Calculated properties

Crystal; System; Theory; Remark; C_Q (e²qQ/h) of ¹¹⁵In [MHz]
InGaZnO4 in a low-density amorphous state at 4.75 g/cm³; In atom (bonded to 5 O at 2.05 to 2.24 Å) (the lower in coupling of 2 such), defect-free, melt-quenched sample 3; LAK on r2SCAN geometries; "such values missed their lab check, which had only other elements; a learned potential made the glass"; -210